Simulation summary

We ran SevenNet-0 (machine-learned potential) on Mn2IrRu2PtAl2 [P-4m2] and found that its min. optical phonon freq. at Γ (imag. as negative) is 51.27 1/cm.
When E-phase TiNiSi (+3.6% shear, axes [010] and [001]) is calculated with PBEsol, the electronic DOS in a window of about ±0.4 eV centered on the Fermi energy is 0.534 states/eV per atom, the strain-induced change in total energy is 6.362 meV per atom and the stress in shear is 4.417 GPa.
We ran r2SCAN on InGa6N7 [R3m] ([1-100] axis strained uniaxially by -1.5%) and found that its volume per atom is 11.9 Å³/atom.
We ran LDA on Mg2HgSnSe4 [Pmm2] (remark: doubtful: it includes the strain energy of another functional's geometry) and found that its formation energy per atom is -0.74 eV atom⁻¹.